DFT results

Task: estimate the DFT (r2SCAN) result for Cu₂S₃Si (Cmc2₁).
Answer: high-frequency dielectric constant ε∞ 7.83, ionic part of the relative permittivity 1.74, refractive index 2.80, Δn 0.144, electronic zero-frequency reflectivity R(0) 0.224 and electronic polarizability αe 17.4 Å³ per formula unit

Q: What does hybrid DFT (HSE06) give for AlBi₂BrCl₄Se₂ (P1̄)?
A: The high-frequency dielectric constant ε∞ is 5.49, the refractive index is 2.34, the Δn is 0.543, the electronic zero-frequency reflectivity R(0) is 0.161 and the electronic polarizability αe is 39.6 Å³ per formula unit.

Q: What does hybrid DFT (HSE06) give for chromium(II) iodide (C2/m)?
A: The high-frequency dielectric constant ε∞ is 4.58, the refractive index is 2.14, the Δn is 0.295, the electronic zero-frequency reflectivity R(0) is 0.132 and the electronic polarizability αe is 13.2 Å³ per formula unit.

Task: estimate the hybrid DFT (HSE06) result for Sr2LaV3O9 (C2/m).
Answer: high-frequency dielectric constant ε∞ 6.33, refractive index 2.52, Δn 0.270, electronic zero-frequency reflectivity R(0) 0.186 and electronic polarizability αe 26.7 Å³ per formula unit

Q: What does DFT (r2SCAN) give for lead zirconate (I4/mcm) (remark: has imaginary modes)?
A: The high-frequency dielectric constant ε∞ is 6.03, the refractive index is 2.45, the Δn is 0.046, the electronic zero-frequency reflectivity R(0) is 0.177, the electronic polarizability αe is 10.6 Å³ per formula unit and the ωLO,max is 670 cm-1.
When PbZrO3 (Pbam) is measured, the electronic permittivity is 4.8 and the refractive index is 2.18 (at 589 nm, middle principal value).

Q: What does r²SCAN and HSE06 give for CoNOZn (P4/nmm)?
A: The high-frequency dielectric constant ε∞ is 6.30, the ionic part of the relative permittivity is 5.77, the refractive index is 2.51, the Δn is 0.250, the electronic zero-frequency reflectivity R(0) is 0.185 and the electronic polarizability αe is 7.22 Å³ per formula unit.

Q: What does hybrid DFT (HSE06) give for Ni₂O₈Te₃ (C2/c)?
A: The high-frequency dielectric constant ε∞ is 4.13, the refractive index is 2.03, the Δn is 0.207, the electronic zero-frequency reflectivity R(0) is 0.116 and the electronic polarizability αe is 22.6 Å³ per formula unit.

Q: What does hybrid DFT (HSE06) give for BeCdTe₂ (Pmc2₁)?
A: The high-frequency dielectric constant ε∞ is 6.99, the refractive index is 2.64, the Δn is 0.068, the electronic zero-frequency reflectivity R(0) is 0.204 and the electronic polarizability αe is 17.8 Å³ per formula unit.

Q: What does hybrid DFT (HSE06) give for Cu₂O₁₁Ta₄ (C2/c)?
A: The high-frequency dielectric constant ε∞ is 5.05, the refractive index is 2.25, the Δn is 0.089, the electronic zero-frequency reflectivity R(0) is 0.148 and the electronic polarizability αe is 28.6 Å³ per formula unit.

Task: estimate the DFT (r2SCAN) result for huntite-type YGa3(BO3)4 (R32).
Answer: high-frequency dielectric constant ε∞ 3.33, ionic part of the relative permittivity 10.8, refractive index 1.82, Δn 0.083, electronic zero-frequency reflectivity R(0) 0.085 and electronic polarizability αe 20.0 Å³ per formula unit

Task: estimate the hybrid DFT (HSE06) result for antifluorite sodium selenide.
Answer: high-frequency dielectric constant ε∞ 3.52, refractive index 1.88, Δn 0.000, electronic zero-frequency reflectivity R(0) 0.093 and electronic polarizability αe 8.38 Å³ per formula unit

Q: What does hybrid DFT (HSE06) give for CaY2HfO6 (R3)?
A: The high-frequency dielectric constant ε∞ is 3.61, the refractive index is 1.90, the Δn is 0.047, the electronic zero-frequency reflectivity R(0) is 0.096 and the electronic polarizability αe is 15.5 Å³ per formula unit.